Computed values

HSE06@PBE gives the (11$\bar{2}$0) KYS$_2$ surface (space group R$\bar{3}$m, No. 166) (8.1 Å film) a calculated smallest direct gap of 3.680 eV.
PW91 gives a (110) film of YScN2 (about 10 Å thick ({100} on the underlying cubic axes), with Ga for the outermost Y) a calculated smallest direct gap of 0.250 eV.
GGA-PBEsol gives the (110) surface of zinc-blende GaP (space group F-43m) (11.6 Å film) a calculated smallest direct gap of 1.637 eV. Experiment gives bulk GaP (F-43m) a smallest direct gap of 2.9 eV.
DFT-LDA gives the (001) ordered Sc$_{0.8}$In$_{0.2}$N surface (space group I4/m, No. 87) (4.5 Å film) a calculated smallest direct gap of 1.367 eV.
HSE06 hybrid DFT gives ordered PbS$_{0.75}$Se$_{0.25}$ (space group R$\bar{3}$m, No. 166) a calculated smallest direct gap of 0.958 eV.
PBE+D3(BJ) gives the (11$\bar{2}$0) In$_2$CTe surface (space group R3m, No. 160) (6.0 Å film) a calculated smallest direct gap of 0.357 eV.
HSEsol gives the (001) YSc$_2$N$_3$ surface (space group Immm, No. 71) (9.8 Å film) a calculated smallest direct gap of 1.139 eV.
B3LYP predicts that the (001) face of wulfenite (lead(II) molybdate) (6.0 Å film) has a calculated smallest direct gap of 4.765 eV.